DFT results

| Crystal | Space group | System | Theory | Remark | Transition level above valence band (-1/-2) [eV] | Transition level below conduction band (-1/-2) [eV] |
|---|---|---|---|---|---|---|
| ZrSiO4 | I4_1/amd | Zr-site Zn | r2SCAN with HSE06 band edges + a polaron self-interaction correction | a charge may not be stable; the host's gap may be too narrow; the carriers probably lie mostly on the host's atoms | 1.49 | 4.96 |